DFT results

We ran r2SCAN+rVV10 on Ca2BiSb2 (space group P4/mbm) and found that its mean net atomic charge of Ca from Bader analysis is 1.40 e, its mean net atomic charge of Bi from Bader analysis is -0.09 e and its mean net atomic charge of Sb from Bader analysis is -1.35 e. When BiNiNbO5 (space group P-1) is calculated with r2SCAN+U, the Bi 6s PDOS per atom integrated over occupied states is 1.7, the Bi 6s-band center vs. VBM (occupied states) is -8.27 eV, the Bi 6p PDOS per atom integrated over occupied states is 1.4, the Bi 6p-band center vs. VBM (occupied states) is -3.56 eV, the Ni 3d PDOS per atom integrated over occupied states is 8.2 and the Ni 3d-band center vs. VBM (occupied states) is -2.39 eV. We ran r²SCAN on Ti4VGa3 (space group I4/mmm) and found that its minimum Ti–Ga interatomic distance is 2.68 Å and its minimum Ti–V interatomic distance is 2.69 Å. We ran r2SCAN shifted to the HSE06 gap on YHf2F11 (space group Ibam) and found that its refractive index extrapolated to infinite wavelength is 1.50, its ε∞ is 2.24, its index of refraction n for 589 nm light is 1.51, its birefringence in the long-wavelength limit is 0.019, its birefringence Δn at 589 nm is 0.020 and its Abbe value is 92. We ran r2SCAN+rVV10 on C12H11NO3S2 (space group P-1) and found that its electron effective mass m* is 1.70 m_0. When FrGa3 (space group I-4m2) is calculated with HSE, the calculated direct band gap is 0.60 eV, the calculated band-gap energy (incl. SOC) is 0.36 eV and the calculated lowest direct energy gap with spin–orbit effects is 0.60 eV. We ran r2SCAN+U on Ba2PmMoO6 (space group C2/m) and found that its average volume per atom is 15.5 Å^3/atom. We ran r²SCAN on Cu2GeTeS2 (space group Imm2) and found that its n-type DOS effective mass is 0.48 m_0, its 300 K effective density of conduction-band states NC is 8.4e+18 cm⁻³, its CB1–CB2 separation is 1.30 eV, its effective mass of a hole (m*h) is 0.42 m_0, its hole DOS effective mass is 0.73 m_0 and its valence-band effective DOS at 300 K is 1.6e+19 cm⁻³. We ran r2SCAN+SOC on KV3O8 (space group P21/m) and found that its spin-orbit-induced spin splitting in the valence band is 0.00 meV, its linear spin-splitting coefficient for holes is 0.00 eV Å, its spin splitting of the conduction band is 0.00 meV and its conduction-band spin-splitting constant α is 0.00 eV Å. When Y3Ni2IrIn3 (space group P-62m) is calculated with r²SCAN, the average volume per atom is 20.7 Å^3/atom. We ran r2SCAN+rVV10 on Ba5Cd2As4O2 (space group C2/m) and found that its ΔEf is -1.63 eV/atom. We ran r2SCAN+rVV10 on In7AlSb8 (space group F-43m) and found that its electron effective mass m* is 0.03 m_0. When Hf2IrAl8 (space group P4/mmm) is calculated with r²SCAN, the stiffness coefficient c11 is 228 GPa, the stiffness coefficient c12 is 57.5 GPa, the stiffness coefficient c13 is 76.8 GPa, the stiffness coefficient c33 is 226 GPa, the stiffness coefficient c44 is 78.3 GPa and the stiffness coefficient c66 is 61.9 GPa. When SrIrInSn (space group R3m) is calculated with r²SCAN, the Sr 4d PDOS at EF (states/eV/Sr atom) is 0.36, the Ir 5d PDOS at EF (states/eV/Ir atom) is 0.51, the In 5s PDOS at EF (states/eV/In atom) is 0.038, the In 5p PDOS at EF (states/eV/In atom) is 0.40, the Sn 5s PDOS at EF (states/eV/Sn atom) is 0.044 and the Sn 5p PDOS at EF (states/eV/Sn atom) is 0.37. When ScFe2Si2 (space group Pbcm) is calculated with r²SCAN, the minimum Fe–Si interatomic distance is 2.26 Å and the minimum Sc–Si interatomic distance is 2.73 Å. We ran r²SCAN on Sr4Cu (space group Pm-3m) and found that its bare Drude plasma energy is 3.12 eV, its energy of the lowest-lying plasmon is 4.41 eV, its width of the transparent window on the high-energy side of the plasmon is 0.00 eV, its LSPR quality factor −ε′/ε″ (λ = 633 nm) is 1.2, its absorptance averaged over the solar spectrum in the opaque limit is 36 % and its T_lum (film thickness 10 nm) is 59 %. When V6Mo3Cr (space group P21/m) is calculated with r²SCAN, the modulus of elasticity in shear is 58.4 GPa, the E is 157 GPa, the Poisson coefficient is 0.34, the crystallographic density Dx is 7.75 g/cm^3, the bulk modulus under hydrostatic loading is 164 GPa and the universal anisotropy index A^U is 1.4. We ran r2SCAN+rVV10 on GeSbP (space group Pm) and found that its bulk modulus divided by modulus of rigidity is 1.39, its compressional wave velocity is 3.85 km s⁻¹, its transverse speed of sound is 2.34 km s⁻¹, its Debye velocity is 2.58 km s⁻¹, its Debye temperature θD is 261 K and its glass limit of κ_lat is 0.55 W/mK. When MnAl2H5 (space group I4mm) is calculated with r2SCAN shifted to the HSE06 gap, the n⊥c (λ = 589 nm) is 3.32 and the n (E ∥ c, λ = 589 nm) is 3.48. We ran r²SCAN on Mg10Ag3Ga3 (space group P-62m) and found that its bulk modulus B0 is 52 GPa. We ran r²SCAN on Hf4ZnGeC2 (space group P-6m2) and found that its DOS at EF with SOC is 0.37 per eV per atom. We ran r²SCAN on Co2HfAl (space group Fm-3m) and found that its optical dielectric constant (real part, 633 nm) is 9.1 and its imaginary relative permittivity (2nk) at 633 nm is 18. When Ac5Nb2O12 (space group C2/m) is calculated with r²SCAN, the Vzz(Nb) is -9.43 ×10²¹ V/m², the Nb-site field-gradient asymmetry parameter is 0.43, the absolute value of eQV_zz/h at the niobium nucleus is 73.0 MHz and the highest nuclear quadrupole resonance frequency of niobium is 12.0 MHz. We ran r2SCAN shifted to the HSE06 gap on Gd5O4(SeO3)2Cl3 (space group C2/m) and found that its refractive index extrapolated to infinite wavelength is 1.90, its ε∞ is 3.62, its index of refraction n for 589 nm light is 1.93, its birefringence in the long-wavelength limit is 0.097, its birefringence Δn at 589 nm is 0.103 and its Abbe value is 43. We ran r²SCAN on LaRu2 (space group P6_3/mmc) and found that its Vzz(La) is -2.01 ×10²¹ V/m², its La-site field-gradient asymmetry parameter is 0.00, its absolute value of eQV_zz/h at the lanthanum nucleus is 9.99 MHz and its highest nuclear quadrupole resonance frequency of lanthanum is 2.14 MHz. When AgHgSF (space group Pmma) is calculated with r²SCAN, the F 2p PDOS per atom integrated over occupied states is 5.8 and the F 2p-band center vs. VBM (occupied states) is -2.64 eV. We ran r²SCAN on Ag4AuGa (space group Amm2) and found that its mean net atomic charge of Ag from Bader analysis is 0.02 e, its mean net atomic charge of Au from Bader analysis is -0.30 e and its mean net atomic charge of Ga from Bader analysis is 0.21 e. We ran r²SCAN on Ti2Mn2IrPtAl2 (space group P-4m2) and found that its plasma energy ħω_p is 1.89 eV, its RMS Fermi velocity is 2.35 ×10⁵ m/s, its ρλ is 35.6 ×10⁻¹⁶ Ω m², its ωp,min is 1.68 eV, its largest principal value of ωp is 1.99 eV and its product of resistivity and electron mean free path along the most favourable axis is 35.5 ×10⁻¹⁶ Ω m². We ran r2SCAN+rVV10 on K3Mn2PaSe6 (space group C2/m) and found that its magnitude of the Mn spin magnetic moment with spin-orbit coupling is 4.44 μ_B. We ran r2SCAN+U on CaVO3 (space group P-1) and found that its average volume per atom is 11.9 Å^3/atom. We ran r2SCAN+rVV10 on Ba3SnP3 (space group Pnma) and found that its ΔEf is -1.08 eV/atom. When Rb2PbMgF6 (space group Fm-3m) is calculated with r2SCAN shifted to the HSE06 gap+SOC, the direct absorption edge (α = 10 μm⁻¹) is 6.07 eV, the direct contribution to the absorption coefficient at 589 nm is 0.00 per μm and the theoretical maximum power conversion efficiency of a 0.5 μm thick solar cell from direct absorption is 0.0 %.